Ba2 O6 Ru1 Sc1 (space group #225) by PBEsol (remark: not the ground state) -> energy of formation -2.57 eV per atom
H6 Na1 Os1 Y1 (space group #216), at 8 GPa by M11-L -> computed smallest direct gap 4.126 eV
BeMgSn2As4 (space group I-4) by r²SCAN (remark: without LO-TO splitting) -> top optical phonon 479 cm⁻¹
Sc2MnFeAu8 (space group I4/mmm) by PBEsol -> lowest optical phonon at the zone centre (negative if imaginary) 39.29 cm⁻¹
CaIrSn (space group P4/nmm), at 4.5 GPa by PET-OMAD-S (machine-learned potential) -> volume 21.2 Å³ per atom
Bi2 Ge1 Se4 (space group #166) by LDA (VWN) -> mean electron mass 0.15 electron masses
RhSb (space group P63/mmc) by HSE06 -> computed band gap 0.00 eV
LaInTe (space group P4/nmm) by PBEsol+D3(BJ) (remark: doubtful: it includes the strain energy of another functional's geometry) -> energy of formation -0.96 eV per atom
zinc molybdate (space group #14), -1% biaxial strain in the (001) plane by r²SCAN -> mean electronic relative permittivity 2.323, long-wavelength refractive index (mean over directions) 1.524
B1 Ba1 S4 Y1 (space group #12) by SevenNet-0 (machine-learned potential) -> volume 23.4 Å³ per atom
Ba1 F6 Mo1 (space group #148) by PBEsol -> bulk modulus 27 GPa
ScPdAuZn (space group F-43m) by MACE-MPA-0 (machine-learned potential) -> bulk modulus 102 GPa
Hg3 Se1 Te2 (space group #119), -2.25% uniaxial strain along [100] by BLYP -> lowest optical phonon at the zone centre (negative if imaginary) 20.69 cm⁻¹
As2 Cs3 Cu3 (space group #166) by r2SCAN+rVV10 -> energy of formation -0.37 eV per atom
Mg3 Se2 Te2 Zn1 (space group #5) by PBEsol+D3(BJ) -> mean electron mass 0.15 electron masses
Cs3 Pd2 Rb1 Se3 Te1 (space group #1) by PBEsol (remark: doubtful) -> mean electron mass 0.73 electron masses